{"compound": "Al(111)/wz-AlN(0001)/Al(111) heterostructure under short-circuit conditions", "system": "8 cation planes thick, fcc Al strained to fit the film, abrupt single-domain model, polarized from bottom to top, with one N vacancy in the outermost layer at the bottom interface, one per 58 Å², neutral cell", "method": "PBEsol on r²SCAN+rVV10 geometries", "remark": "not checked against measurements; an electrode reconstructed", "uncorrected E_form per vacancy with μ set by N2 at 0 K [eV]": 3.59}
{"compound": "zero-bias MIM junction of FE ZrO2(111) (Pca2_1) with Ru(0001) on both sides", "system": "6 cation planes thick, hcp Ru strained to fit the film, abrupt single-domain model, polarization counted from cubic fluorite, polarized from bottom to top, with one O vacancy just under cation plane 6 from the bottom (by its place in the cubic fluorite), on a site that is threefold in the bulk, one per 46 Å², neutral cell", "method": "RPBE on r²SCAN+rVV10 geometries", "remark": "not checked against measurements", "uncorrected E_form per vacancy with μ set by O2 at 0 K [eV]": 4.12}